We ran GGA-PBEsol on Zn at the Σ5 (310)[001] symmetric tilt grain boundary in bcc Mo (one solute atom per 0.78 nm²) (remark: the same calculation in r2SCAN missed its lab check) and found that its segregation energy from a substitutional site in bulk Mo (negative if bound) (most stable site) is -0.30 eV.
We ran GGA-PBEsol on fluorine at the coincidence-lattice interface of molybdenum (110) with the nitrogen-terminated (111) face of TiN (Γ = 1/0.98 atoms/nm², 14:13 interface supercell, twisted by 0.8°, TiN lattice strained 0.2% and -2.7%) (remark: not checked against measurements; an idealized interface, with no sites tried inside the TiN) and found that its segregation energy from a substitutional site in bulk Mo (negative if bound) (most stable site) is -2.02 eV.